Q: What does DFT (PBEsol) give for the band of the antisymmetric Si-O stretch of O bonded to two Si (one mode per cell) at the reacting site after the step O-H* + Si(nPr)Cl3 → O-Si(nPr)Cl2* + HCl on Q³ α-cristobalite SiO2(101) surface (4.9 SiOH nm⁻²) (1.6 nm² cell) (remark: not checked against measurements; the product may have lower forms; rough, from few k-points)?
A: The infrared band strength per cell, summed over the two in-plane axes is 5.9 km/mol.